First-principles data

## Na3AgSb4Se7S (Cm)
r2SCAN+D3(BJ) results
remark: doubtful: it includes the strain energy of another functional's geometry
mixing enthalpy with respect to R3m Ag4Sb4Se7S and R3m Na4Sb4Se7S: 4.621 meV atom⁻¹

## NaAg3Sb4Se7S (R3m)
r2SCAN+D3(BJ) results
remark: doubtful: it includes the strain energy of another functional's geometry
mixing enthalpy with respect to R3m Ag4Sb4Se7S and R3m Na4Sb4Se7S: 7.448 meV atom⁻¹